{"formula": "InGaZnO4 in the amorphous phase", "case": "O atom (bonded to 2 In and 2 Zn; 3.09 Å from the defect) at an O vacancy (charge +2; the missing O was bonded to 2 In and 2 Zn; nearest metals Zn at 2.2 Å, In at 2.3 Å, In at 2.4 Å, Zn at 2.5 Å and Zn at 3.4 Å)", "xc": "LAK on r2SCAN geometries", "remark": "such values missed their lab check; a learned potential made the glass", "quadrupole coupling C_Q of ¹⁷O [MHz]": -2.66}